First-principles data

Compound & Symmetry & System & Functional & Remark & Work function [eV] \\
\hline
rammelsbergite (nickel diarsenide) & Pnnm & (1 0 0) face, 9.5 Å slab & DFT-LDA & - & 5.00 \\
HfZr4C4 & I4/m & (101) surface, 11.8 Å film & HSE06 hybrid DFT & - & 2.86 \\
Zr$_{2}$NbTe$_{6}$ & C2/m & 2D slab, 1-layer & r²SCAN+D3(BJ) & - & 4.80 \\
(1 1 1)-oriented MgPt$_{3}$ surface & Pm$\bar{3}$m & 11.3 Å slab & r²SCAN+SOC & - & 4.87 \\
(0 1 0)-oriented Co$_{4}$PdNi surface & Amm2 & 5.1 Å slab & DFT (PBEsol) & - & 4.65 \\
(1 1 0)-oriented HgTl surface & Pm$\bar{3}$m & 13.3 Å slab & HSE03+SOC & - & 3.80 \\
(0 1 0)-oriented Mo$_{2}$Co$_{3}$Si$_{4}$ surface & Imm2 & 17.3 Å slab & r2SCAN meta-GGA & - & 4.60 \\
NbMo2Se6 & - & neutral Se vacancy (next to 1 Mo and 2 Nb) in a sheet, 27-atom cell & DFT (PBEsol) & doubtful & 5.33 \\
(1 0 0)-oriented MgAgZn$_{2}$ surface & I$\bar{4}$m2 & 4.1 Å slab & r2SCAN meta-GGA & - & 3.77 \\
(1 1 0)-oriented V$_{8}$Ru surface & I4/mmm & 6.3 Å slab & WC & - & 4.43 \\
(1 0 0)-oriented ScAlGe surface & C2/m & 12.3 Å slab & DFT-LDA & - & 3.64 \\
(1 1 0)-oriented MgYPdAg surface & F$\bar{4}$3m & 16.8 Å slab & r²SCAN+D3(BJ) & - & 3.35 \\
(1 1 0)-oriented ScHfIr$_{2}$ surface & P4/mmm & 6.6 Å slab & DFT (PBEsol) & - & 4.36 \\
(1 0 0)-oriented La$_{2}$Ni$_{2}$Sn surface & P4/mbm & 11.2 Å slab & r2SCAN meta-GGA & - & 2.36 \\
(10$\bar{1}$0)-oriented Sc$_{2}$ZrO surface & P6$_{3}$/mmc & 13.6 Å slab & r²SCAN+D3(BJ) & - & 2.94 \\
(10$\bar{1}$0)-oriented TaMoAs$_{2}$ surface & P$\bar{3}$m1 & 8.6 Å slab & r²SCAN+SOC & - & 4.62 \\